DFT results

crystal & symmetry & method & net spin moment [μ_B/atom] \\
\hline
tetragonal Ag$_{3}$Br & I4/mmm, no. 139 & rev-vdW-DF2 & 0.00 \\
Li4W3O8 & R3m & PBEsol & 0.00 \\
cubic TaZn$_{2}$ & Fd-3m, no. 227 & r2SCAN & 0.00 \\
cubic TlPaO$_{3}$ & Pm-3m, no. 221 & r2SCAN & 0.00 \\
tetragonal Tl$_{3}$CuO$_{2}$ & P4$_{1}$2$_{1}$2, no. 92 & r2SCAN+U & 0.00 \\
tetragonal TlAuGeTe$_{3}$ & I422, no. 97 & r2SCAN & 0.00 \\
ZnSiAsP & I212121 & r2SCAN & 0.00 \\
HfW2O8 & P213 & r2SCANh & 0.00 \\